Calculated properties

[r2SCAN+rVV10] single Ca atom on free-standing monolayer 1H-WSe₂ with one Se of the top layer substituted by O, as adsorbed, bottom-side approach (remark: the spin state depends on the k-mesh): Hirshfeld moment of Ca = 0.69 μB, net spin moment = 0.0 μB